DFT results

Compound  System  Theory  Result
aqueous [NbOCl2(OH)3]²⁻  octahedral, singlet  B3LYP-D4/C-PCM with 12 explicit outer waters  mean bond length from Nb to Cl 2.748 Å; mean bond length from Nb to oxo 1.753 Å; mean bond length from Nb to hydroxide 1.972 Å; number of hydrogen bonds donated to the outer waters 2; number of hydrogen bonds accepted from the outer waters 10
aqueous [NbCl5(H2O)] complex  singlet octahedral complex  B3LYP-D4/C-PCM with 12 explicit outer waters  mean bond length from Nb to Cl 2.367 Å; mean bond length from Nb to water 2.048 Å; number of hydrogen bonds donated to the outer waters 2; number of hydrogen bonds accepted from the outer waters 1